{"compound": "monoclinic Ba2Ag2Zn4GaPb", "space_group": "C2", "method": "AM05", "remark": "doubtful: it includes the strain energy of another functional's geometry", "ΔE_mix vs. Imm2 BaAgZn2Ga and Imm2 BaAgZn2Pb [meV atom⁻¹]": -15.75}